At the HSE03 level, Y2ScGaN4 (R3m) shows a theoretical band gap of 1.34 eV.